Calculated properties

Fe<sub>7</sub>Mn (I4/mmm), (100) slab, thickness t = 7.9 Å
functional: PBEsol
γ<sub>surf</sub>: 3.0 J/m^2

β-Cu<sub>4</sub>Ti, (001) slab, thickness t = 12.8 Å
functional: BEEF-vdW
remark: doubtful: it includes the strain energy of another functional's geometry
γ<sub>surf</sub>: 1.7 J/m^2

Ca<sub>2</sub>Na<sub>3</sub>O<sub>6</sub>Ta (Fddd), (001) slab, thickness t = 14.6 Å
functional: HSE06
γ<sub>surf</sub>: 1.0 J/m^2

KNaO<sub>2</sub>Tl<sub>2</sub> (Cm), (010) slab, thickness t = 7.1 Å
functional: PBEsol
γ<sub>surf</sub>: 0.3 J/m^2

Hf<sub>3</sub>MoRu<sub>2</sub> (P4/mmm), (110) slab, thickness t = 6.8 Å
functional: r2SCAN+SOC
remark: doubtful: it includes the strain energy of another functional's geometry
γ<sub>surf</sub>: 2.5 J/m^2

IrNiSi (P4/nmm), (100) slab, thickness t = 12.2 Å
functional: r2SCAN
γ<sub>surf</sub>: 2.2 J/m^2

Sr2MgIn2 (P4/mbm), (100) surface, 7.9 Å film
functional: r2SCAN+D3(BJ)
γ<sub>surf</sub>: 0.7 J/m^2

AuSn (P4/mmm), (110) slab, thickness t = 4.9 Å
functional: PBEsol
γ<sub>surf</sub>: 0.5 J/m^2